First-principles data

PBE0-D3(BJ) on r2SCAN+rVV10 geometries gives the reaction P=O + H2 → P(H)-OH of one molecule with one P=O bond in borophosphosilicate glass with three B and two P to 14 Si (modelled as Si28B6P4O75) (at one 1.46 Å bond picked for a low transition state, with the attacked P bonded to O at 1.46, O at 1.56, O at 1.57 and O at 1.58 Å, and the double bond's O to 1 P) (remark: the same calculation in r2SCAN+rVV10 missed its lab check on reaction energies; the glass is a bond-switching model) a reaction energy ΔE referenced to the isolated molecule and the bare glass, negative if favorable of 0.25 eV.
r2SCAN+rVV10 gives vacancy-compensated Ga-doped Pca2₁ Hf₀.₅Zr₀.₅O₂, Ga on 12.5% of cation sites and vacancies on 3.12% of O sites ((001)-oriented film at -2% epitaxial strain, biaxial, one Hf₁₄Zr₁₄Ga₄O₆₂ special quasirandom structure, uniform switching through the Pbcm phase, oxygen ions passing through the cation planes) (remark: includes an atom's hop to another site) a volume per cation site (TS) of 32.25 Å3 and a theoretical VBM–CBM gap (at the transition state) of 4.09 eV.
r2SCAN on HSE06 geometries predicts that W on Si's site in zinc-blende SiGe [F-43m] (an ordered alloy, charge 0, spin 1, about Td symmetry, nucleus: Si with 4 Ge at 2.40 Å, 3.95 Å from the atom with the most spin, mean of 12 alike) (remark: the isotropic part lacks core polarization) has an isotropic ²⁹Si hyperfine parameter A_iso of -19.7 MHz and an anisotropic HF interaction constant b for ²⁹Si (defined by A∥ = a + 2b) of -1.17 MHz.
DD-r2SCAN predicts that an Al(C)-Hᵢ pair in carbon [Fd3̄m] (spin-polarized, total moment 1 μB at charge state -1 and 0 μB at charge state -2) (remark: the pair isn't bound at some charges; such values missed their lab check) has a reorganisation energy λ for q = -1, starting at the q = -2 equilibrium geometry of 0.20 eV, a Huang-Rhys parameter for charge state -1, from the relaxed geometry of charge state -2 of 2.5, a ħω_eff, charge state q = -1, along the -1/-2 configuration coordinate of 82 meV, a reorganisation energy λ for q = -2, starting at the q = -1 equilibrium geometry of 0.24 eV, a Huang-Rhys parameter for charge state -2, from the relaxed geometry of charge state -1 of 2.9 and a ħω_eff, charge state q = -2, along the -1/-2 configuration coordinate of 84 meV.
ωB97X-D3(BJ) predicts that gaseous La(NEtMe)2(OH)⁻ (doublet, anion of: bis(ethylmethylamido)(hydroxo)lanthanum) has a shortest distance from the central lanthanum atom to a ligand nitrogen atom of 2.356 Å, a longest La–N distance from the central atom to a ligand of 2.367 Å, a lanthanum–oxygen distance of 2.219 Å, a N–La–N valence angle of 105 °, a θ_min(N–La–O) of 103 ° and a widest N–La–O angle of 111 °.
r2SCAN+rVV10 gives a supported 6-atom Rh cluster on hydroxylated m-HfO₂(1̄11) bearing 2.3 terminal and 2.3 bridging OH groups per square nanometre (remark: this method missed its lab check; reactions weren't searched for, so a lower one may exist) a ΔE (surface-bond-breaking vs lowest-energy intact configuration) of 1.09 eV.
RPBE//rev-vdW-DF2 gives Br transfer from adsorbed SiBrN(CH₃)₂ to the Si/Ti-terminated C54-TiSi₂(131) surface (unit cell with a < b < c) to give SiN(CH₃)₂* and Br* (remark: a pose with a barely broken bond is lower; an earlier saddle may be higher; the top lies below the separated reactants or products) a barrier height from the adsorbed reactant to the transition state of -0.08 eV.
DFT-PBEsol predicts that a single P adatom on Pd(111) has a closest Pd separation at the energetically most favourable adsorption site of 2.20 Å, a height above the topmost atom of the clean surface at the most stable adsorption site of 1.51 Å, a Bader charge at the preferred adsorption site of 0.38 e, an unsigned Hirshfeld spin moment of the adatom in its ground-state adsorption site of 0.00 μB and a hcp versus fcc hollow energy difference, hcp minus fcc of -0.025 eV.